{"formula": "Y4AuTe2Se", "sg": "P2/m", "xc": "r²SCAN+rVV10", "number of 4d electrons per yttrium atom in filled states": 2.2, "EF-referenced center of mass of the occupied Y 4d partial DOS [eV]": -2.85, "number of 5d electrons per gold atom in filled states": 9.5, "EF-referenced center of mass of the occupied Au 5d partial DOS [eV]": -5.28, "number of 5s electrons per tellurium atom in filled states": 1.6, "EF-referenced center of mass of the occupied Te 5s partial DOS [eV]": -12.42}
{"formula": "Rb3LiCe2S6", "sg": "C2/m", "xc": "r²SCAN+rVV10 shifted to the HSE06 gap", "calculated absorption edge offset above Eg [eV]": 0.15, "direct-transition absorption onset at α = 10 × 10⁴ cm⁻¹ [eV]": 2.68, "linear absorption coefficient (direct transitions, 589 nm) [per μm]": 0.00, "photovoltaic efficiency limit of a 0.5 μm film from direct optical transitions [%]": 10.2}
{"formula": "Ag9GaSe6", "sg": "P2_13", "xc": "hybrid DFT (HSE06)", "calculated smallest direct band-gap energy Eg,dir [eV]": 0.66}
{"formula": "Ti4BiSb", "sg": "Cmmm", "xc": "DFT (r2SCAN)", "calculated band gap Eg [eV]": 0.00}
{"formula": "Tl2Zn3RhF12", "sg": "C2/m", "xc": "DFT (r2SCAN)", "effective mass of holes in the b direction [m₀]": 0.95, "a-axis hole mass mh,a [m₀]": 1.1}
{"formula": "Cu2ZnO4", "sg": "I4_1/amd", "xc": "DFT (r2SCAN)", "average Bader volume per Cu atom [Å³]": 8.6, "average Bader volume per Zn atom [Å³]": 10.7, "average Bader volume per O atom [Å³]": 12.1}
{"formula": "PrSi2P6", "sg": "Cmc2_1", "xc": "DFT (r2SCAN)", "m*_DOS (electrons) [m₀]": 1.2, "conduction-band effective DOS at room temperature [cm⁻³]": 3.3e+19, "energy distance from the lowest conduction band to the next [eV]": 0.02, "effective mass of holes [m₀]": 1.8, "density of states effective mass of holes [m₀]": 2.5, "valence band effective density of states Nv at room temperature [cm⁻³]": 1e+20}
{"formula": "Cu4MnTe4", "sg": "I-42m", "xc": "DFT (r2SCAN)", "K0 [GPa]": 56}
{"formula": "CaCo9Si4", "sg": "I4/mcm", "xc": "DFT (r2SCAN)", "shortest Co–Co distance [Å]": 2.25, "shortest Co–Si distance [Å]": 2.29, "shortest Ca–Co distance [Å]": 3.11}
{"formula": "SbAs3", "sg": "Pmm2", "xc": "DFT (r2SCAN)", "number of 5s electrons per antimony atom in filled states": 1.8, "EF-referenced center of mass of the occupied Sb 5s partial DOS [eV]": -9.34, "number of 5p electrons per antimony atom in filled states": 2.9, "EF-referenced center of mass of the occupied Sb 5p partial DOS [eV]": -3.94, "number of 4s electrons per arsenic atom in filled states": 1.8, "EF-referenced center of mass of the occupied As 4s partial DOS [eV]": -11.02}
{"formula": "ZrAu6In", "sg": "Pmm2", "xc": "DFT (r2SCAN)", "number of 4d electrons per zirconium atom in filled states": 3.1, "EF-referenced center of mass of the occupied Zr 4d partial DOS [eV]": -3.06, "number of 5d electrons per gold atom in filled states": 9.6, "EF-referenced center of mass of the occupied Au 5d partial DOS [eV]": -4.92, "number of 5s electrons per indium atom in filled states": 1.3, "EF-referenced center of mass of the occupied In 5s partial DOS [eV]": -6.53}
{"formula": "TiTa2W", "sg": "Fm-3m", "xc": "DFT (r2SCAN)", "absorption cross section per unit volume of a small sphere in water from 400 to 700 nm [μm²/μm³]": 15, "absorption cross section per unit volume of a small sphere in water from 700 to 1350 nm [μm²/μm³]": 5.7}
{"formula": "Sc2Pt4GaSi", "sg": "Amm2", "xc": "DFT (r2SCAN)", "imaginary dielectric function ε2 (interband only) at 3 eV": 15, "imaginary dielectric function ε2 (interband only) at 5 eV": 10}
{"formula": "MnGe5Cl12", "sg": "C2/m", "xc": "r²SCAN+U+rVV10", "number of 3d electrons per manganese atom in filled states": 5.2, "centre of gravity of the occupied Mn 3d states with respect to the top of the valence band [eV]": -3.02, "number of 4s electrons per germanium atom in filled states": 2.0, "centre of gravity of the occupied Ge 4s states with respect to the top of the valence band [eV]": -5.64, "number of 4p electrons per germanium atom in filled states": 1.5, "number of 3p electrons per chlorine atom in filled states": 5.4}
{"formula": "BaCuPd2F8", "sg": "P-1", "xc": "r²SCAN+U", "Bader partial charge averaged over Ba sites [e]": 1.75, "Bader partial charge averaged over Cu sites [e]": 1.46, "Bader partial charge averaged over Pd sites [e]": 1.15, "Bader partial charge averaged over F sites [e]": -0.69}
{"formula": "C12H18MnO14S2", "sg": "P-1", "xc": "r²SCAN+U+rVV10", "ΘCW [K]": -0.11}
{"formula": "KFeAs", "sg": "P4/nmm", "xc": "r²SCAN+rVV10 shifted to the HSE06 gap", "calculated absorption edge offset above Eg [eV]": 0.05, "direct-transition absorption onset at α = 10 × 10⁴ cm⁻¹ [eV]": 2.01, "linear absorption coefficient (direct transitions, 589 nm) [per μm]": 15, "photovoltaic efficiency limit of a 0.5 μm film from direct optical transitions [%]": 30.2}
{"formula": "NiFeSnO4", "sg": "Imma", "xc": "r²SCAN+U", "magnitude of the Ni spin magnetic moment with spin-orbit coupling [μB]": 1.68, "magnitude of the Fe spin magnetic moment with spin-orbit coupling [μB]": 3.33}
{"formula": "ScZrZn6", "sg": "Amm2", "xc": "DFT (r2SCAN)", "ħω_p (intraband, unscreened) [eV]": 3.99, "lowest of the three principal unscreened plasma energies [eV]": 3.87, "energy of the lowest-lying plasmon [eV]": 14.50, "localized surface plasmon resonance quality factor −ε1/ε2 at 633 nm": 0.17, "fraction of incident sunlight absorbed by an opaque specimen [%]": 39, "T_vis of a 10 nm film [%]": 30}
{"formula": "SbBr3", "sg": "Pnma", "xc": "r²SCAN+rVV10", "Bader partial charge averaged over Sb sites [e]": 1.40, "Bader partial charge averaged over Br sites [e]": -0.47}
{"formula": "Tl3Sc2UTe6", "sg": "C2/m", "xc": "r²SCAN+rVV10", "Bader partial charge averaged over Tl sites [e]": 0.49, "Bader partial charge averaged over Sc sites [e]": 1.69, "Bader partial charge averaged over U sites [e]": 1.69, "Bader partial charge averaged over Te sites [e]": -1.09}
{"formula": "Ba6As2PTe", "sg": "P21/c", "xc": "r²SCAN+rVV10", "electric field gradient (EFG) Vzz at tellurium nuclei [×10²¹ V/m²]": 7.61, "quadrupole asymmetry parameter for tellurium": 0.78}
{"formula": "BaCa2LaRh", "sg": "P4/mmm", "xc": "DFT (r2SCAN)", "electric field gradient (EFG) Vzz at rhodium nuclei [×10²¹ V/m²]": 13.7, "quadrupole asymmetry parameter for rhodium": 0.00}
{"formula": "TlHfTaO6", "sg": "P4_2nm", "xc": "DFT (r2SCAN)", "average Bader volume per Tl atom [Å³]": 15.2, "average Bader volume per Hf atom [Å³]": 10.1, "average Bader volume per Ta atom [Å³]": 9.1, "average Bader volume per O atom [Å³]": 13.6}